DFT results

the reaction of aqueous HF that breaks the Si-O bond of Si(OH)-O at one corner of a Si4O6 cage otherwise terminated by H (a cluster representing SiO2) (with 3 extra explicit water molecules and 1 M etchant, via an associative route) was studied in ωB97M-V/C-PCM//B3LYP-D4 (remark: this method missed its lab check), where its ΔGRC relative to isolated reactants (T = 25 °C) equals 26.2 kJ/mol. Within ωB97M-V/C-PCM//B3LYP-D4, the aqueous oxidation of the Si-H bond of SiH-H on an edge of a ten-atom cage cut from silicon and capped with H, as on a (100) face (a cluster model of silicon) by ClO⁻ (3 additional explicit water molecules, 1 M etchant, stepwise oxidation) (remark: this method missed its lab check) is found to have a ΔGRC relative to isolated reactants (T = 25 °C) of 34.3 kJ/mol, a free energy of the adduct intermediate relative to the isolated reactants at 25 °C of 42.7 kJ/mol, a ΔG(TS2) relative to separated reactants at 25 °C, H–O forms, Si–H breaks and O–Cl breaks of 88.8 kJ/mol and a G(product complex) − G(separated reactants) at 25 °C of -367.4 kJ/mol. Within ωB97M-V/C-PCM//B3LYP-D4, the aqueous cleavage of the Sn-O bond of SnF3-OSi(OH)3 (a cluster model of a silicate of Sn) by HF2⁻ (3 further explicit waters, etchant at 1 mol/L, a path on which the metal first binds the new group) (remark: this method missed its lab check; includes the metal's uptake of water; the metal may hold too few waters; forms with a further bridge, which can be much lower, were left out) is found to have a ΔGRC relative to isolated reactants (T = 25 °C) of -148.3 kJ/mol, an activation free energy from the separated reactants to the first transition state (Sn–F bond formation) at 25 °C of -102.9 kJ/mol, a G_rel of the 1st intermediate (intact bond, new metal-bound group other than H2O, T = 25 °C, referenced to separated reactants) of -167.0 kJ/mol, a ΔG(separated reactants → TS2) for Sn–F bond formation with transfer of H at 25 °C of -108.9 kJ/mol, a Gibbs energy of the 2nd intermediate with respect to the infinitely separated reactants at 25 °C (bond retained, new group other than water coordinated to the metal) of -167.4 kJ/mol and a ΔG(TS3, 2 H transfers) vs. separated reactants at 25 °C of -173.7 kJ/mol. the aqueous cleavage of the Si-O bond of Si(OH)-O at a corner of the cube Si8O12, whose other corners bear H (a cluster model of SiO2) by HF2⁻ (with 3 extra explicit water molecules and 1 M etchant, via an associative route) was studied in LC-ωPBE-D3(BJ)/SMD//B3LYP-D4 (remark: this method missed its lab check), where its ΔGRC relative to isolated reactants (T = 25 °C) equals 19.8 kJ/mol, its activation free energy from the separated reactants to the first transition state (Si–F bond formation) at 25 °C equals 57.3 kJ/mol, its free energy of the adduct intermediate relative to the isolated reactants at 25 °C equals 41.4 kJ/mol, its ΔG(separated reactants → TS2) for Si–O bond cleavage with transfer of hydrogen at 25 °C equals 59.3 kJ/mol and its G(product complex) − G(separated reactants) at 25 °C equals 13.9 kJ/mol. the aqueous oxidation of the In-As bond of In(OH)2(H2O)-AsH2 (a cluster model of InAs) by H2O2 (1 further explicit water, etchant at 1 mol/L, multistep oxidation) was studied in ωB97M-V/C-PCM//B3LYP-D4 (remark: this method missed its lab check; includes the metal's uptake of water; the metal may hold too few waters), where its ΔGRC relative to isolated reactants (T = 25 °C) equals -10.7 kJ/mol, its Gibbs energy of I1 relative to the free reactants, with the bond whole and no new non-water group on the metal once the oxidant has split, at 25 °C equals -227.6 kJ/mol, its ΔG(separated reactants → transition state 2) for forming the In–O bond at 25 °C equals -217.8 kJ/mol, its Gibbs energy of the second intermediate relative to the separated reactants (with the bond whole and a new group other than water on the metal after the oxidant has split, 25 °C) equals -224.7 kJ/mol, its free energy of the third transition state (In-As bond breaking) with respect to the isolated reactants at 25 °C equals -237.7 kJ/mol and its G(product complex) − G(separated reactants) at 25 °C equals -266.4 kJ/mol. Within ωB97M-V/C-PCM//B3LYP-D4, the aqueous cleavage of the Si-Ge bond of SiH-Ge at a corner of a ten-atom cage cut from silicon and capped with H, as on a (111) face, with Si elsewhere (a cluster model of SiGe) by water (extra explicit H2O: 3, medium: pure water, mechanism: associative) (remark: this method missed its lab check) is found to have a ΔGRC relative to isolated reactants (T = 25 °C) of 28.8 kJ/mol, a Gibbs free energy of the first transition state (Si-O bond formation and 2 H transfers) relative to the separated reactants at 25 °C of 115.7 kJ/mol, a relative Gibbs energy of intermediate 1 (adduct, 25 °C, separated reactants = 0) of 102.7 kJ/mol, a relative Gibbs energy ΔG of INT2 (bond cleaved, incoming group bound to the central atom, 25 °C, separated reactants as zero) of 119.6 kJ/mol, a ΔG(TS3, 2 H transfers) vs. separated reactants at 25 °C of 118.0 kJ/mol and a G(product complex) − G(separated reactants) at 25 °C of 2.0 kJ/mol. Within ωB97M-V/SMD//B3LYP-D4, the oxidation of the Si–H bond in the silicon cluster model Si(SiH3)3–H by aqueous H2O2 (c(etchant) = 1 mol dm⁻³, one-step oxidation, no extra explicit water molecules) (remark: this method missed its lab check) is found to have a ΔGRC relative to isolated reactants (T = 25 °C) of 24.9 kJ/mol and a G(product complex) − G(separated reactants) at 25 °C of -386.2 kJ/mol. Within r2SCAN-D4/SMD//B3LYP-D4, the aqueous cleavage of the Si-B bond of SiH2(OH)-BH3⁻ (a cluster model of boron-doped silicon) by HF2⁻ with NH4⁺ (extra explicit H2O: 3, etchant: 1 mol/L, preassociated, pathway: direct, no adduct) (remark: this method missed its lab check) is found to have a ΔGRC relative to isolated reactants (T = 25 °C) of 17.2 kJ/mol, a Gibbs energy at 25 °C of the hydrogen-transfer transition state TS1 with respect to the infinitely separated reactants of 74.5 kJ/mol, a G(intermediate) − G(separated reactants) with the bond still intact at 25 °C of 29.7 kJ/mol and a G(product complex) − G(separated reactants) at 25 °C of -96.2 kJ/mol. the aqueous oxidation of the Si-Si bond of SiF3-SiH2F (a cluster model of silicon) by HO2⁻ (3 further explicit waters, etchant at 1 mol/L, multistep oxidation) was studied in ωB97M-V/SMD//B3LYP-D4 (remark: this method missed its lab check), where its ΔGRC relative to isolated reactants (T = 25 °C) equals 12.2 kJ/mol, its Gibbs free energy of the first transition state (Si-O bond formation and 2 H transfers) relative to the separated reactants at 25 °C equals 13.6 kJ/mol, its relative Gibbs energy of intermediate 1 (adduct, 25 °C, separated reactants = 0) equals -83.1 kJ/mol, its Gibbs energy of the second transition state relative to the separated reactants (Si-O forms, Si-O breaks and H transfer, 25 °C) equals -36.1 kJ/mol, its free energy of the second intermediate with respect to the isolated reactants, bond unbroken, 25 °C equals -71.5 kJ/mol and its ΔG of TS3 relative to separated reactants (Si–O formation, Si–Si and O–O scission, H transfer, 25 °C) equals -42.0 kJ/mol. Within r2SCAN-D4/SMD//B3LYP-D4, Si-O bond cleavage of Si(OH)3-OB(OH)2 (borosilicate glass cluster) by two HF in aqueous solution (associative mechanism, 3 additional explicit waters, preformed etchant complex at 1 mol/L) (remark: this method missed its lab check) is found to have a ΔGRC relative to isolated reactants (T = 25 °C) of 13.3 kJ/mol, a Gibbs free energy of the first transition state (Si-F bond formation and 3 H transfers) relative to the separated reactants at 25 °C of 46.6 kJ/mol, a relative Gibbs energy of intermediate 1 (adduct, 25 °C, separated reactants = 0) of 26.8 kJ/mol, a Gibbs energy ΔG of the 2nd intermediate (addition complex) relative to the infinitely separated reactants at 25 °C of 26.6 kJ/mol, a free energy of the third transition state (Si-O bond breaking) with respect to the isolated reactants at 25 °C of 39.1 kJ/mol and a G(product complex) − G(separated reactants) at 25 °C of 1.2 kJ/mol. the aqueous oxidation of the Ge-Si bond of GeH(SiH3)2-SiH3 (a cluster model of SiGe) by ClO⁻ (3 further explicit waters, etchant at 1 mol/L, multistep oxidation) was studied in LC-ωPBE-D3(BJ)/SMD//B3LYP-D4 (remark: this method missed its lab check), where its ΔGRC relative to isolated reactants (T = 25 °C) equals 41.4 kJ/mol, its activation free energy from the separated reactants to the first transition state (Si–O bond formation) at 25 °C equals 47.0 kJ/mol, its G(intermediate) − G(separated reactants) with the bond still intact at 25 °C equals 48.3 kJ/mol, its Gibbs energy of the second transition state relative to the separated reactants (Ge-O forms, Ge-Si breaks and O-Cl breaks, 25 °C) equals 70.9 kJ/mol and its G(product complex) − G(separated reactants) at 25 °C equals -362.7 kJ/mol. Within PBE0-D3(BJ)/SMD//B3LYP-D4, Si–Si bond cleavage in the silicon cluster model SiH2F-SiH3 by OH⁻ in the presence of N(CH3)4⁺ in aqueous solution (associative mechanism, 3 additional explicit waters, preformed etchant complex at 1 mol/L) (remark: this method missed its lab check) is found to have a ΔGRC relative to isolated reactants (T = 25 °C) of 26.3 kJ/mol, a free energy of the adduct intermediate relative to the isolated reactants at 25 °C of -19.5 kJ/mol, a free energy of the second transition state (Si–Si bond breaking with hydrogen transfer) with respect to the isolated reactants at 25 °C of 7.4 kJ/mol and a G(product complex) − G(separated reactants) at 25 °C of -106.8 kJ/mol.